Within r²SCAN, vanadium on the Pd site in B20 PdAl (x_V = 6.25%) is found to have a density of electronic states g(E) within roughly 0.4 eV on either side of the Fermi level of 0.265 states/eV per atom, a spin polarization P close to the Fermi level of 15.04 %, a net magnetic moment of the simulation cell (spin only) of 3.001 μB and a maximum spin magnetic moment on a single atom of 2.377 μB.
Within HSE, Pt on the Cd site (Pt_Cd) in cadmium stannate (Pbam, #55) (substituted fraction x = 1/8) is found to have a calculated largest gap near E_F of 1.520 eV and a calculated E_gap (HOMO-LUMO) of 1.520 eV.
Within LAK, the (001) face of B-tantala (thickness t = 13.4 Å) is found to have an electron affinity χ of 5.39 eV. Experimentally, Ta2O5 (phase not stated) has an electron affinity of 3.2 eV.
Mo on the Ga site (Mo_Ga) in delafossite copper gallium oxide (R-3m, #166) (x_Mo = 25%) was studied in r²SCAN, where its net magnetic moment of the simulation cell (spin only) equals 3 μB.
Within GGA-PBEsol, As substituting for Se in a sheet of VSe2 (1 in 24) (remark: doubtful: the moment doesn't fit the electron count, so bands are partly filled on this k-mesh) is found to have a net magnetic moment of the simulation cell (spin only) of 10.57 μB and a maximum spin magnetic moment on a single atom of 0.832 μB.
Zr5TaZn4 (P4/mmm, #123) was studied in r²SCAN, where its density of electronic states g(E) within roughly 0.2 eV on either side of the Fermi level equals 0.649 states/eV per atom.
MoW2Mn6Si3 (C2/m, #12) was studied in WC, where its density of electronic states g(E) within roughly 0.4 eV on either side of the Fermi level equals 0.543 states/eV per atom.
A neutral Y vacancy (V_Y) in Y2Ir4CuP3 (P-4m2, #115) (40-atom supercell, referenced to the pure elements) was studied in GGA-PBEsol, where its formation enthalpy equals 4.41 eV.
Within r²SCAN, the (11-20) face of Co3Cu4 (R3m, #160) (thickness t = 5.0 Å) is found to have a density of electronic states g(E) within roughly 0.2 eV on either side of the Fermi level of 0.518 states/eV per atom, a spin polarization P close to the Fermi level of -42.28 % and a maximum spin magnetic moment on a single atom of 2.119 μB.
Within r2SCAN+rVV10, a neutral Sr vacancy (V_Sr) in Sr2Fe2OSe2F2 (I4/mmm, #139) (36-atom supercell, referenced to the pure elements) (remark: doubtful: it includes the strain energy of another functional's geometry) is found to have a formation enthalpy of 5.92 eV.
The (100) face of lead diselenide (I4/mcm, #140) (thickness t = 12.8 Å) was studied in r2SCAN+rVV10, where its ionization energy equals 4.91 eV.
Within HSE, a (101) film of Ti2Pd (about 12 Å thick, with Hf for the outermost Ti) is found to have a workfunction of 3.21 eV.
Within AM05, PbSn4S5 (I4, #79) (remark: doubtful: it includes the strain energy of another functional's geometry) is found to have a ΔH_f of -0.45 eV/atom.
MoMn2Ga (P4/mmm, #123) was studied in GGA-PBEsol, where its density of electronic states g(E) within roughly 0.4 eV on either side of the Fermi level equals 1.010 states/eV per atom, its spin polarization P close to the Fermi level equals -28.65 % and its maximum spin magnetic moment on a single atom equals 0.398 μB.
Co4Ga3Sn (R-3m, #166) was studied in PBEsol+DMFT, where its largest lasting magnetic moment of any d shell in the paramagnetic regime equals 0.349 μB and its highest instantaneous on-site magnetic moment of the d electrons equals 1.383 μB.
Within r²SCAN, Ga6Al2P5Sb3 (R3m, #160) is found to have a ΔH_f of -0.34 eV/atom.